Simulation summary

At the G0W0 from r2SCAN level, AlP3O9 [R32] (start: r²SCAN) shows a least direct gap by G0W0 from r2SCAN of 10.10 eV and an excess of the least direct gap over the band gap by G0W0 from r2SCAN of 0.00 eV.

According to PBE, MgCrO2 [P2/c, monoclinic] has a volume of 10.4 Å³ per atom.

At the PBE level, YNiGe [Pnma, orthorhombic] shows a magnetic moment of 0.00 μB per atom.

According to r2SCAN+rVV10, Cs7Th6Br6Cl25 [R-3, rhombohedral] has a density of 4.61 g/cm³ and a cohesive energy of 4.37 eV/atom.

According to r²SCAN, half-Heusler VCoGe has a volume of 13.6 Å³ per atom.

According to r²SCAN, Sc3OsC4 [Immm, orthorhombic] has a density of 6.72 g/cm³, an energy above competing phases of 2 meV/atom, a cohesive energy of 6.88 eV/atom and a states at Fermi level of 0.28 per eV per atom.

According to r2SCAN+rVV10, LiAlP2S6 [C2/c] has a density of 2.34 g/cm³, an energy above competing phases of -19 meV/atom and a cohesive energy of 3.86 eV/atom.

According to r2SCAN+rVV10, KNi2S3 [R-3m] has a density of 3.54 g/cm³, an energy above competing phases of 19 meV/atom and a cohesive energy of 4.07 eV/atom.